[HSE] cubic Fr2KMoF6 (space group Fm-3m, #225): theoretical least direct gap = 4.11 eV
[HSE] monoclinic Ca2InF7 (space group P2_1/c, #14): theoretical least direct gap = 7.59 eV, theoretical band gap with spin-orbit coupling = 7.57 eV
[r²SCAN+rVV10] tetragonal Tl3InBr4 (space group I4/mmm, #139): theoretical least direct gap = 1.55 eV, theoretical band gap with spin-orbit coupling = 1.34 eV
[r²SCAN] K2RuBr2F4 (space group C2/m): theoretical least direct gap = 0.53 eV
[r²SCAN] hexagonal Mg3MnN3 (space group P6_3/mmc, #194): theoretical least direct gap = 1.06 eV
[r²SCAN+U] tetragonal LiMnInF6 (space group P4_2nm, #102): theoretical least direct gap = 3.05 eV
[HSE] In2CrS4 (space group Imma): theoretical least direct gap = 0.66 eV
[r²SCAN+rVV10] monoclinic AgSeCl4 (space group C2/c, #15): theoretical least direct gap = 0.50 eV
[r²SCAN+rVV10] monoclinic KLiInCl5 (space group C2/c, #15): theoretical least direct gap = 3.90 eV
[HSE] orthorhombic RbK2Sn2Br7 (space group Imm2, #44): theoretical least direct gap = 2.31 eV, theoretical band gap with spin-orbit coupling = 2.20 eV, theoretical least direct gap with spin-orbit coupling = 2.20 eV
[r²SCAN] MgS (space group P42/mnm): theoretical least direct gap = 4.07 eV
[HSE] monoclinic LiGdP4O12 (space group C2/c, #15): theoretical least direct gap = 8.10 eV
[HSE] BaEuH2I2 (space group P4mm): theoretical least direct gap = 2.92 eV, theoretical band gap with spin-orbit coupling = 2.57 eV
[HSE] hexagonal Sc2CS (space group P6_3/mmc, #194): theoretical least direct gap = 1.30 eV, theoretical band gap with spin-orbit coupling = 0.37 eV, theoretical least direct gap with spin-orbit coupling = 1.30 eV
[r²SCAN+U] orthorhombic BaVF5 (space group P2_12_12_1, #19): theoretical least direct gap = 1.87 eV
[HSE] tetragonal NaGdCr2O8 (space group I-4m2, #119): theoretical least direct gap = 3.51 eV